Relaxed structures from a DFT study of interstitial Zn at the Ga core of the perfect 60° dislocation in GaAs (F-43m)

They can include metastable forms and reference structures, such as a clean host or a free molecule. Learned potentials proposed many of the starting structures, and made any amorphous part.

The defect in the dipole's cell (As288Ga288Zn, charge +1), relaxed in r2SCAN:
577
Lattice="18.9511 -19.7375 -0.8986 22.6495 19.7375 0.508 0 0 16.0337" pbc="T T T"
As 24.752 -0.437 -0.187
Ga 26.948 0.513 -0.188
As 22.992 -3.713 0.015
Ga 18.327 -2.879 -0.004
Ga 25.292 -2.869 0.026
Ga 23.173 -6.176 0.141
As 16.09 -3.754 0.083
As 20.654 -16.861 0.208
Ga 23.032 -16.025 0.205
As 23.194 -13.558 0.235
As 25.608 -10.273 0.23
Ga 20.927 -9.456 0.221
As 20.867 -6.995 0.161
As 27.956 -6.916 0.205
Ga 16.265 -6.195 0.221
As 30.327 -3.42 0.166
Ga 16.129 -16.037 0.263
As 16.279 -13.583 0.325
Ga 25.557 -12.764 0.251
Ga 18.583 -12.743 0.263
As 18.622 -10.287 0.266
Ga 27.954 -9.435 0.27
Ga 30.295 -5.972 0.269
Ga 14.069 -9.483 0.384
As 14.009 -7.061 0.388
Ga 11.644 -3.018 0.41
As 11.138 -0.644 0.383
As 11.785 -10.291 0.512
Ga 32.901 -2.747 0.488
Ga 9.475 -6.371 0.619
As 7.163 -7.054 0.725
As 9.471 -3.989 0.745
As 40.444 -0.439 0.661
As 33.532 -0.325 0.71
Ga 35.932 0.441 0.677
As 36.469 2.864 0.834
Ga 5.176 -2.857 0.875
Ga 1.211 0.44 1.046
Ga 32.132 3.975 1.019
Ga 34.445 7.041 0.96
As 5.717 -0.441 1.071
Ga 8.139 0.333 1.066
As 8.826 2.746 1.138
As 32.13 6.361 1.065
As 29.894 3.125 1.17
Ga 29.814 10.276 1.165
Ga 11.357 3.455 1.267
As 11.316 6.006 1.251
Ga 13.651 6.929 1.328
Ga 27.562 7.067 1.251
As 13.659 9.451 1.275
As 27.524 9.488 1.263
Ga 25.336 13.584 1.342
Ga 25.434 3.753 1.441
As 18.403 6.151 1.414
As 25.307 6.194 1.37
Ga 20.709 6.981 1.413
As 20.67 9.442 1.38
Ga 16.007 10.268 1.354
Ga 22.974 10.279 1.356
As 23.032 12.735 1.381
As 16.073 12.751 1.358
Ga 18.431 13.554 1.399
As 25.511 16.037 1.419
As 14.441 -0.541 1.546
As 16.248 2.837 1.468
As 23.201 2.862 1.526
Ga 18.551 3.686 1.502
As 18.649 16.018 1.465
Ga 21.014 16.86 1.468
Ga 16.669 0.389 1.673
As 21.331 -0.443 1.771
As 28.256 -0.352 1.803
Ga 23.58 0.422 1.771
As 19.504 -3.718 2.024
Ga 21.78 -2.883 1.99
Ga 30.268 0.896 2.015
As 26.593 -3.653 2.062
Ga 14.926 -2.925 2.068
Ga 28.943 -2.769 2.108
Ga 19.543 -16.024 2.218
Ga 22.043 -12.734 2.239
As 22.093 -10.268 2.228
Ga 24.424 -9.452 2.224
As 17.416 -7.016 2.226
As 24.385 -6.976 2.16
Ga 19.694 -6.173 2.157
Ga 26.712 -6.133 2.184
As 17.207 -16.885 2.254
As 19.713 -13.565 2.261
Ga 15.182 -12.733 2.343
As 29.119 -10.314 2.293
Ga 17.483 -9.462 2.274
As 31.476 -6.879 2.301
As 15.199 -10.298 2.374
Ga 12.87 -6.266 2.409
Ga 33.858 -6.123 2.45
As 12.744 -3.854 2.395
Ga 10.639 -9.523 2.539
As 34.019 -3.638 2.508
As 10.613 -7.125 2.597
Ga 36.459 -2.868 2.563
As 36.983 -0.435 2.674
Ga 39.364 0.418 2.671
Ga 32.57 0.716 2.743
Ga 6.076 -6.21 2.753
Ga 8.464 -3.093 2.79
As 6.164 -3.779 2.855
Ga 35.462 3.784 2.856
As 35.541 6.207 2.942
As 2.288 -0.418 3.041
As 33.173 3.073 2.978
As 9.05 -0.726 3.093
Ga 4.661 0.437 3.073
As 5.212 2.864 3.105
Ga 7.658 3.623 3.136
Ga 30.995 7.115 3.093
As 30.964 9.515 3.149
Ga 28.759 3.904 3.193
As 7.763 6.115 3.161
As 28.716 6.31 3.243
Ga 10.141 6.895 3.234
As 12.666 2.708 3.31
Ga 12.488 10.327 3.257
Ga 26.397 10.297 3.285
As 26.43 12.734 3.33
Ga 13.144 0.239 3.428
As 26.594 2.916 3.447
Ga 14.984 3.64 3.428
As 14.877 6.125 3.357
As 21.88 6.16 3.424
Ga 17.206 6.963 3.404
Ga 24.158 7.009 3.378
As 17.183 9.438 3.365
As 24.113 9.456 3.355
Ga 19.511 10.259 3.384
As 19.58 12.724 3.398
Ga 21.907 13.56 3.395
Ga 24.447 16.886 3.44
As 19.759 2.858 3.534
Ga 22.034 3.705 3.513
As 22.115 16.018 3.46
As 17.882 -0.445 3.728
Ga 20.14 0.411 3.731
As 24.817 -0.429 3.799
Ga 27.042 0.501 3.759
As 23.006 -3.707 4.02
Ga 18.324 -2.879 4.004
Ga 25.314 -2.867 4.024
Ga 23.177 -6.171 4.147
As 16.088 -3.755 4.091
As 20.655 -16.86 4.214
Ga 23.033 -16.024 4.212
As 23.194 -13.557 4.243
As 25.608 -10.272 4.238
Ga 20.929 -9.453 4.229
As 20.871 -6.992 4.169
As 27.957 -6.916 4.212
Ga 16.264 -6.195 4.229
As 30.331 -3.431 4.191
Ga 16.128 -16.037 4.27
As 16.279 -13.583 4.333
Ga 25.558 -12.763 4.259
Ga 18.583 -12.742 4.272
As 18.624 -10.286 4.274
Ga 27.954 -9.435 4.278
Ga 30.301 -5.987 4.276
Ga 14.069 -9.484 4.392
As 14.009 -7.062 4.396
Ga 11.643 -3.018 4.419
As 11.137 -0.644 4.391
As 11.785 -10.293 4.52
Ga 32.876 -2.743 4.494
Ga 9.475 -6.37 4.628
As 7.162 -7.051 4.735
As 40.453 -0.441 4.657
As 33.503 -0.318 4.716
Ga 35.92 0.442 4.685
As 9.47 -3.988 4.754
As 36.466 2.865 4.84
Ga 5.18 -2.857 4.884
Ga 1.218 0.44 5.048
Ga 32.142 3.962 5.011
Ga 34.445 7.039 4.967
As 5.718 -0.441 5.08
Ga 8.139 0.333 5.075
As 8.825 2.745 5.146
As 32.132 6.351 5.071
As 29.91 3.094 5.171
Ga 29.813 10.279 5.174
Ga 11.356 3.454 5.275
As 11.316 6.005 5.26
Ga 13.65 6.928 5.337
Ga 27.565 7.064 5.268
As 13.657 9.449 5.283
As 27.525 9.486 5.277
Ga 25.338 13.584 5.35
Ga 25.448 3.742 5.446
As 18.404 6.149 5.423
As 25.312 6.186 5.377
Ga 20.709 6.98 5.422
As 20.672 9.44 5.389
Ga 16.004 10.268 5.357
Ga 22.975 10.278 5.366
As 23.034 12.735 5.39
As 16.068 12.755 5.357
Ga 18.429 13.551 5.401
As 25.517 16.036 5.428
As 16.247 2.837 5.478
As 23.21 2.86 5.531
Ga 18.55 3.685 5.511
As 18.634 16.015 5.458
Ga 21.009 16.859 5.469
As 14.437 -0.541 5.556
Ga 16.665 0.389 5.684
As 21.355 -0.438 5.768
As 28.271 -0.358 5.813
Ga 23.615 0.421 5.759
As 19.506 -3.716 6.028
Ga 21.781 -2.88 5.99
As 26.596 -3.654 6.069
Ga 14.925 -2.926 6.076
Ga 28.948 -2.775 6.131
Ga 30.278 0.888 6.096
Ga 19.547 -16.022 6.225
Ga 22.045 -12.733 6.247
As 22.094 -10.267 6.236
Ga 24.425 -9.452 6.231
As 17.417 -7.014 6.233
As 24.386 -6.975 6.167
Ga 19.695 -6.171 6.164
Ga 26.713 -6.134 6.19
As 17.213 -16.883 6.259
As 19.715 -13.564 6.268
As 29.119 -10.314 6.301
Ga 17.484 -9.461 6.282
As 31.476 -6.882 6.313
Ga 15.185 -12.73 6.351
As 15.2 -10.296 6.382
Ga 12.869 -6.267 6.417
As 12.743 -3.855 6.404
Ga 10.639 -9.525 6.546
Ga 33.86 -6.13 6.455
As 34.024 -3.646 6.491
As 10.612 -7.126 6.606
Ga 36.467 -2.873 6.568
As 37.016 -0.443 6.656
Ga 39.387 0.418 6.665
Ga 6.076 -6.209 6.763
Ga 8.463 -3.093 6.8
Ga 32.598 0.727 6.775
As 6.163 -3.779 6.866
Ga 35.471 3.789 6.863
As 2.287 -0.417 7.048
As 33.18 3.085 6.985
As 35.543 6.21 6.951
As 9.049 -0.726 7.102
Ga 4.66 0.437 7.081
As 5.212 2.864 7.113
Ga 7.657 3.623 7.144
Ga 30.995 7.114 7.095
Ga 28.783 3.873 7.208
As 7.763 6.115 7.169
Ga 10.141 6.894 7.242
As 30.963 9.514 7.155
As 12.665 2.708 7.319
As 28.725 6.287 7.254
Ga 12.488 10.325 7.266
Ga 26.395 10.3 7.294
As 26.429 12.736 7.34
Ga 13.142 0.239 7.438
Ga 14.983 3.64 7.437
As 14.876 6.126 7.367
As 21.88 6.157 7.432
Ga 17.205 6.963 7.411
Ga 24.16 7.004 7.383
As 17.182 9.438 7.369
As 24.113 9.453 7.364
Ga 19.51 10.259 7.391
As 19.579 12.724 7.402
Ga 21.907 13.561 7.401
Ga 24.446 16.887 7.444
As 19.762 2.857 7.54
As 26.603 2.912 7.457
Ga 22.038 3.702 7.518
As 22.114 16.019 7.461
As 17.891 -0.444 7.732
Ga 20.152 0.411 7.731
As 24.815 -0.431 7.805
Ga 27.037 0.498 7.763
As 22.993 -3.709 8.021
Ga 18.327 -2.878 8.01
Ga 25.295 -2.871 8.019
As 16.09 -3.754 8.099
As 20.656 -16.86 8.222
Ga 23.034 -16.024 8.22
As 25.608 -10.272 8.246
Ga 20.929 -9.453 8.237
As 20.869 -6.992 8.177
As 27.956 -6.916 8.219
Ga 16.265 -6.194 8.237
Ga 23.176 -6.172 8.153
As 30.326 -3.425 8.21
Ga 16.14 -16.032 8.277
As 16.283 -13.58 8.341
As 23.195 -13.557 8.251
Ga 25.558 -12.763 8.267
Ga 18.587 -12.74 8.28
As 18.625 -10.285 8.282
Ga 27.954 -9.436 8.286
Ga 30.297 -5.981 8.283
Ga 14.069 -9.483 8.4
As 14.009 -7.061 8.404
Ga 11.643 -3.018 8.428
As 11.136 -0.645 8.402
As 11.785 -10.291 8.528
Ga 32.906 -2.777 8.501
Ga 9.475 -6.372 8.637
As 7.162 -7.054 8.743
As 33.616 -0.357 8.673
As 40.454 -0.44 8.665
Ga 36.002 0.442 8.673
As 9.471 -3.989 8.763
As 36.481 2.871 8.845
Ga 5.175 -2.856 8.894
Ga 32.137 3.98 9.007
Ga 34.446 7.041 8.975
As 5.715 -0.44 9.089
Ga 8.137 0.333 9.084
Ga 1.218 0.441 9.056
As 32.128 6.365 9.08
As 8.824 2.745 9.155
As 29.923 3.08 9.218
Ga 29.814 10.276 9.183
Ga 11.356 3.454 9.284
As 11.315 6.006 9.268
Ga 13.65 6.928 9.347
Ga 27.564 7.062 9.27
As 13.658 9.45 9.292
As 27.524 9.484 9.281
As 18.403 6.151 9.431
As 25.312 6.183 9.384
Ga 20.709 6.98 9.429
As 20.669 9.442 9.397
Ga 16.007 10.266 9.362
Ga 22.973 10.279 9.373
As 16.073 12.748 9.36
As 23.031 12.736 9.398
Ga 18.431 13.551 9.406
Ga 25.334 13.586 9.358
As 25.51 16.038 9.437
As 16.248 2.836 9.485
As 23.209 2.858 9.538
Ga 18.551 3.686 9.518
Ga 25.448 3.738 9.455
As 18.649 16.015 9.459
Ga 21.015 16.86 9.473
As 14.441 -0.541 9.562
Ga 16.67 0.388 9.689
As 21.354 -0.44 9.775
As 28.272 -0.345 9.82
Ga 23.611 0.419 9.767
As 19.506 -3.716 10.037
Ga 21.782 -2.881 9.999
Ga 30.363 0.811 9.995
As 26.547 -3.662 10.065
Ga 14.926 -2.926 10.084
Ga 28.866 -2.772 10.106
Ga 19.55 -16.023 10.234
As 22.093 -10.269 10.244
Ga 24.422 -9.455 10.239
As 17.417 -7.014 10.242
As 24.381 -6.98 10.175
Ga 19.695 -6.171 10.172
Ga 26.705 -6.138 10.193
As 17.216 -16.882 10.269
As 19.716 -13.564 10.277
Ga 22.045 -12.734 10.256
As 29.12 -10.311 10.31
Ga 17.485 -9.46 10.291
As 31.491 -6.871 10.312
Ga 15.188 -12.729 10.359
As 15.2 -10.295 10.39
Ga 12.869 -6.268 10.426
As 12.745 -3.855 10.413
Ga 33.881 -6.112 10.456
As 34.038 -3.65 10.494
Ga 10.638 -9.526 10.556
As 10.613 -7.127 10.614
Ga 36.457 -2.892 10.559
As 37.026 -0.456 10.671
Ga 39.393 0.418 10.68
Ga 32.786 0.758 10.674
Ga 6.075 -6.21 10.771
Ga 8.463 -3.093 10.808
As 6.162 -3.779 10.873
Ga 35.482 3.793 10.868
As 33.175 3.125 10.989
As 35.544 6.214 10.959
As 9.049 -0.726 11.11
As 2.282 -0.416 11.059
Ga 4.657 0.437 11.091
As 5.211 2.865 11.122
Ga 30.987 7.11 11.111
Ga 7.657 3.623 11.153
Ga 28.767 3.882 11.236
As 7.763 6.116 11.178
As 30.963 9.511 11.166
As 12.666 2.708 11.327
As 28.714 6.294 11.259
Ga 10.141 6.895 11.252
Ga 12.49 10.328 11.276
Ga 26.394 10.299 11.299
As 26.428 12.736 11.346
Ga 13.144 0.239 11.445
Ga 14.985 3.64 11.445
As 14.877 6.126 11.375
As 21.879 6.158 11.439
Ga 17.205 6.967 11.42
Ga 24.159 7.004 11.39
As 17.18 9.444 11.381
As 24.112 9.454 11.37
Ga 19.509 10.263 11.4
As 19.575 12.728 11.413
Ga 21.903 13.563 11.41
As 19.761 2.857 11.547
As 26.594 2.907 11.468
Ga 22.036 3.701 11.524
As 22.106 16.022 11.475
Ga 24.439 16.888 11.456
As 17.889 -0.445 11.74
Ga 20.15 0.41 11.738
As 24.812 -0.429 11.812
Ga 27.042 0.494 11.802
As 22.992 -3.71 12.036
Ga 18.327 -2.879 12.02
Ga 25.291 -2.867 12.039
As 16.09 -3.755 12.107
As 20.655 -16.861 12.233
Ga 23.033 -16.025 12.23
Ga 20.929 -9.453 12.246
As 20.869 -6.992 12.186
As 27.948 -6.91 12.23
Ga 16.264 -6.196 12.246
Ga 23.175 -6.173 12.164
As 30.255 -3.358 12.17
Ga 31.043 -0.796 12.241
Ga 16.152 -16.022 12.287
As 23.194 -13.558 12.26
Ga 25.558 -12.764 12.276
Ga 18.59 -12.737 12.289
As 18.626 -10.283 12.291
As 25.607 -10.272 12.255
Ga 27.954 -9.437 12.295
Ga 30.307 -6.023 12.293
As 16.286 -13.572 12.35
Ga 14.066 -9.487 12.409
As 14.008 -7.064 12.413
Ga 11.644 -3.018 12.436
As 11.137 -0.644 12.409
As 11.782 -10.298 12.537
Zn 33.133 -2.746 12.529
Ga 9.475 -6.371 12.645
As 40.447 -0.441 12.684
As 33.622 -0.279 12.75
Ga 36.052 0.478 12.686
As 7.162 -7.053 12.751
As 9.471 -3.989 12.771
Ga 5.175 -2.857 12.901
As 36.49 2.895 12.858
Ga 32.114 3.951 13.049
Ga 34.439 7.032 12.986
As 5.714 -0.44 13.097
Ga 8.137 0.333 13.092
Ga 1.213 0.44 13.07
As 32.123 6.342 13.088
As 8.825 2.746 13.163
As 29.898 3.052 13.202
Ga 29.813 10.277 13.191
Ga 11.357 3.455 13.292
As 11.316 6.007 13.277
Ga 27.56 7.07 13.278
As 13.659 9.453 13.301
As 27.522 9.49 13.289
As 18.403 6.151 13.439
As 25.309 6.186 13.392
Ga 13.651 6.929 13.354
Ga 20.709 6.981 13.437
As 20.669 9.443 13.405
Ga 16.006 10.278 13.375
Ga 22.973 10.28 13.381
As 23.03 12.737 13.406
As 16.069 12.764 13.378
Ga 18.428 13.558 13.42
Ga 25.334 13.585 13.366
As 25.51 16.038 13.445
As 16.249 2.836 13.493
As 23.202 2.859 13.547
Ga 18.552 3.686 13.526
Ga 25.438 3.741 13.462
As 18.625 16.022 13.479
Ga 20.998 16.86 13.487
As 14.441 -0.541 13.571
Ga 16.67 0.388 13.697
As 21.348 -0.441 13.783
Ga 23.604 0.419 13.774
As 28.144 -0.338 13.927
As 19.505 -3.718 14.048
Ga 21.78 -2.882 14.012
As 26.552 -3.666 14.092
Ga 14.927 -2.926 14.093
Ga 28.867 -2.753 14.144
Ga 30.239 0.795 14.057
Ga 19.547 -16.024 14.245
Ga 24.421 -9.456 14.25
As 24.378 -6.982 14.185
Ga 19.694 -6.173 14.182
Ga 26.703 -6.141 14.216
As 17.212 -16.884 14.281
As 19.715 -13.565 14.287
Ga 22.044 -12.735 14.265
As 22.092 -10.27 14.253
As 29.121 -10.31 14.319
Ga 17.483 -9.462 14.3
As 17.416 -7.015 14.251
As 31.491 -6.867 14.339
Ga 15.183 -12.732 14.369
As 15.199 -10.298 14.399
Ga 12.869 -6.268 14.434
As 12.745 -3.855 14.42
Ga 33.881 -6.105 14.486
Ga 10.637 -9.527 14.564
As 10.612 -7.128 14.622
As 34.056 -3.64 14.561
Ga 36.462 -2.885 14.609
As 37.001 -0.447 14.706
Ga 39.375 0.418 14.697
Ga 6.075 -6.21 14.779
Ga 8.463 -3.093 14.816
Ga 32.576 0.74 14.798
As 6.162 -3.779 14.881
Ga 35.465 3.785 14.888
As 33.168 3.092 15.016
As 35.541 6.207 14.968
As 9.05 -0.726 15.118
As 2.282 -0.418 15.07
Ga 4.657 0.437 15.1
As 5.211 2.864 15.131
Ga 30.988 7.107 15.116
Ga 7.657 3.624 15.162
Ga 28.761 3.884 15.207
As 7.763 6.116 15.187
As 30.963 9.509 15.172
As 12.667 2.708 15.335
As 28.712 6.295 15.261
Ga 10.142 6.896 15.259
Ga 12.49 10.331 15.282
Ga 26.394 10.301 15.309
As 14.878 6.126 15.383
As 21.879 6.158 15.448
Ga 17.206 6.967 15.428
Ga 24.158 7.006 15.398
As 17.181 9.444 15.389
As 24.112 9.455 15.378
Ga 19.509 10.263 15.409
As 19.576 12.729 15.423
As 26.428 12.737 15.355
Ga 21.904 13.563 15.42
Ga 13.145 0.239 15.453
As 26.58 2.926 15.483
Ga 14.986 3.64 15.453
Ga 22.034 3.702 15.535
As 22.105 16.022 15.482
Ga 24.439 16.887 15.463
As 19.759 2.857 15.557
As 17.889 -0.445 15.749
Ga 20.15 0.411 15.749
